{"formula": "β-SiC", "case": "vacancy–vacancy defect pair (V_{C}–V_{C}), in its lowest form at each charge", "xc": "HSE", "remark": "not checked against measurements", "ε(+2/+1) − E_VBM at ΔV/V = -1.5% (hydrostatic) [eV]": 1.395, "ε(+2/+1) − E_VBM at ΔV/V = +1.5% (hydrostatic) [eV]": 1.426, "Ev-referenced +2/+1 charge-state transition energy at -2% biaxial strain in the (001) plane, most favourable orientation [eV]": 1.365, "Ev-referenced +2/+1 charge-state transition energy at +2% biaxial strain in the (001) plane, most favourable orientation [eV]": 1.312, "ε(+2/+1) − E_VBM for the lowest-energy orientation under [110] uniaxial stress at -1% strain [eV]": 1.293, "ε(+2/+1) − E_VBM for the lowest-energy orientation under [110] uniaxial stress at +1% strain [eV]": 1.391}
{"formula": "monoclinic InGaZnO4", "sg": "No. 10", "case": "oxygen–oxygen defect pair (O_{i}–O_{i}), with its cations ordered, in its lowest form at each charge", "xc": "HSE", "remark": "the pair may not be bound; not checked against measurements", "ε(0/-2) − E_VBM at ΔV/V = -1.5% (hydrostatic) [eV]": 2.478, "ε(0/-2) − E_VBM at ΔV/V = +1.5% (hydrostatic) [eV]": 2.533, "(0/-2) charge transition level above the VBM at -2% biaxial strain in the (001) plane [eV]": 2.509, "(0/-2) charge transition level above the VBM at +2% biaxial strain in the (001) plane [eV]": 2.460, "ε(0/-2) − E_VBM under [100] uniaxial stress at -1% strain [eV]": 2.529, "ε(0/-2) − E_VBM under [100] uniaxial stress at +1% strain [eV]": 2.487}
{"formula": "beta-Si3N4", "sg": "P63/m", "case": "Tc on Si's site, in its lowest form at each charge", "xc": "HSE", "remark": "the supercell may bias an open shell's anisotropy; not checked against measurements", "ε(0/-1) − E_VBM at ΔV/V = -1.5% (hydrostatic) [eV]": 3.125, "ε(0/-1) − E_VBM at ΔV/V = +1.5% (hydrostatic) [eV]": 3.085, "(0/-1) charge transition level above the VBM at -2% biaxial strain in the (001) plane [eV]": 3.146, "(0/-1) charge transition level above the VBM at +2% biaxial strain in the (001) plane [eV]": 3.087, "ε(0/-1) − E_VBM for the lowest-energy orientation under [100] uniaxial stress at -1% strain [eV]": 3.114, "ε(0/-1) − E_VBM for the lowest-energy orientation under [100] uniaxial stress at +1% strain [eV]": 3.072}
{"formula": "α-Al2O3", "case": "substitutional lithium on the aluminum site (Li_{Al}), in its lowest form at each charge", "xc": "HSE", "remark": "the supercell may bias an open shell's anisotropy; not checked against measurements", "ε(0/-1) − E_VBM at ΔV/V = -1.5% (hydrostatic) [eV]": 1.197, "ε(0/-1) − E_VBM at ΔV/V = +1.5% (hydrostatic) [eV]": 1.186, "(0/-1) charge transition level above the VBM at -2% biaxial strain in the (001) plane [eV]": 1.035, "(0/-1) charge transition level above the VBM at +2% biaxial strain in the (001) plane [eV]": 1.135, "ε(0/-1) − E_VBM for the lowest-energy orientation under [100] uniaxial stress at -1% strain [eV]": 1.199, "ε(0/-1) − E_VBM for the lowest-energy orientation under [100] uniaxial stress at +1% strain [eV]": 1.210}
{"formula": "monoclinic HfO2", "sg": "P21/c", "case": "N on O's site next to interstitial Cu, in its lowest form at each charge", "xc": "HSE", "remark": "the supercell may bias an open shell's anisotropy; not checked against measurements", "ε(+2/+1) − E_VBM at ΔV/V = -1.5% (hydrostatic) [eV]": 1.610, "ε(+2/+1) − E_VBM at ΔV/V = +1.5% (hydrostatic) [eV]": 1.612, "(+2/+1) charge transition level above the VBM at -2% biaxial strain in the (001) plane [eV]": 1.638, "(+2/+1) charge transition level above the VBM at +2% biaxial strain in the (001) plane [eV]": 1.633, "ε(+2/+1) − E_VBM under [100] uniaxial stress at -1% strain [eV]": 1.616, "ε(+2/+1) − E_VBM under [100] uniaxial stress at +1% strain [eV]": 1.594}
{"formula": "wurtzite AlN", "sg": "No. 186", "case": "substitutional strontium on the aluminum site (Sr_{Al}), in its lowest form at each charge", "xc": "HSE", "remark": "not checked against measurements", "ε(0/-1) − E_VBM at ΔV/V = -1.5% (hydrostatic) [eV]": 1.312, "ε(0/-1) − E_VBM at ΔV/V = +1.5% (hydrostatic) [eV]": 1.284, "(0/-1) charge transition level above the VBM at -2% biaxial strain in the (001) plane [eV]": 1.514, "(0/-1) charge transition level above the VBM at +2% biaxial strain in the (001) plane [eV]": 1.061, "ε(0/-1) − E_VBM for the lowest-energy orientation under [100] uniaxial stress at -1% strain [eV]": 1.355, "ε(0/-1) − E_VBM for the lowest-energy orientation under [100] uniaxial stress at +1% strain [eV]": 1.262}
{"formula": "diamond cubic Si", "case": "boron–zinc defect pair (B_{Si}–Zn_{Si}), in its lowest form at each charge", "xc": "HSE", "remark": "the pair may not be bound", "ε(-1/-2) − E_VBM at ΔV/V = -1.5% (hydrostatic) [eV]": 0.777, "ε(-1/-2) − E_VBM at ΔV/V = +1.5% (hydrostatic) [eV]": 0.872, "Ev-referenced -1/-2 charge-state transition energy at -2% biaxial strain in the (001) plane, most favourable orientation [eV]": 0.668, "Ev-referenced -1/-2 charge-state transition energy at +2% biaxial strain in the (001) plane, most favourable orientation [eV]": 0.745, "ε(-1/-2) − E_VBM for the lowest-energy orientation under [110] uniaxial stress at -1% strain [eV]": 0.740, "ε(-1/-2) − E_VBM for the lowest-energy orientation under [110] uniaxial stress at +1% strain [eV]": 0.805}
{"formula": "α-quartz SiO2", "sg": "P3221", "case": "interstitial Ag, in its lowest form at each charge", "xc": "HSE", "remark": "a doubtful state; not checked against measurements", "ε(+1/-1) − E_VBM at ΔV/V = -1.5% (hydrostatic) [eV]": 5.555, "ε(+1/-1) − E_VBM at ΔV/V = +1.5% (hydrostatic) [eV]": 5.456, "(+1/-1) charge transition level above the VBM at -2% biaxial strain in the (001) plane [eV]": 5.604, "ε(+1/-1) − E_VBM for the lowest-energy orientation under [100] uniaxial stress at -1% strain [eV]": 5.522, "ε(+1/-1) − E_VBM for the lowest-energy orientation under [100] uniaxial stress at +1% strain [eV]": 5.459}
{"formula": "beta-Ga2O3", "sg": "C2/m", "case": "Ta on Ga's site, in its lowest form at each charge", "xc": "HSE", "remark": "the supercell may bias an open shell's anisotropy; not checked against measurements", "ε(+2/+1) − E_VBM at ΔV/V = -1.5% (hydrostatic) [eV]": 3.858, "ε(+2/+1) − E_VBM at ΔV/V = +1.5% (hydrostatic) [eV]": 3.852, "(+2/+1) charge transition level above the VBM at -2% biaxial strain in the (001) plane [eV]": 3.941, "(+2/+1) charge transition level above the VBM at +2% biaxial strain in the (001) plane [eV]": 3.664, "ε(+2/+1) − E_VBM under [100] uniaxial stress at -1% strain [eV]": 3.861, "ε(+2/+1) − E_VBM under [100] uniaxial stress at +1% strain [eV]": 3.846}
{"formula": "wurtzite GaN", "sg": "P63mc", "case": "W on Ga's site, in its lowest form at each charge", "xc": "HSE", "remark": "not checked against measurements", "ε(+3/+2) − E_VBM at ΔV/V = -1.5% (hydrostatic) [eV]": 1.402, "ε(+3/+2) − E_VBM at ΔV/V = +1.5% (hydrostatic) [eV]": 1.493, "(+3/+2) charge transition level above the VBM at -2% biaxial strain in the (001) plane [eV]": 1.301, "(+3/+2) charge transition level above the VBM at +2% biaxial strain in the (001) plane [eV]": 1.461, "ε(+3/+2) − E_VBM for the lowest-energy orientation under [100] uniaxial stress at -1% strain [eV]": 1.375, "ε(+3/+2) − E_VBM for the lowest-energy orientation under [100] uniaxial stress at +1% strain [eV]": 1.425}
{"formula": "C-type Y2O3", "case": "vacancy–vacancy defect pair (V_{O}–V_{Y}), in its lowest form at each charge", "xc": "HSE", "remark": "the supercell may bias an open shell's anisotropy; its two charges lie on unlike sites or axes; not checked against measurements", "ε(-1/-2) − E_VBM at ΔV/V = -1.5% (hydrostatic) [eV]": 4.406, "ε(-1/-2) − E_VBM at ΔV/V = +1.5% (hydrostatic) [eV]": 4.333, "Ev-referenced -1/-2 charge-state transition energy at -2% biaxial strain in the (001) plane, most favourable orientation [eV]": 4.388, "Ev-referenced -1/-2 charge-state transition energy at +2% biaxial strain in the (001) plane, most favourable orientation [eV]": 4.279, "ε(-1/-2) − E_VBM for the lowest-energy orientation under [110] uniaxial stress at -1% strain [eV]": 4.384, "ε(-1/-2) − E_VBM for the lowest-energy orientation under [110] uniaxial stress at +1% strain [eV]": 4.349}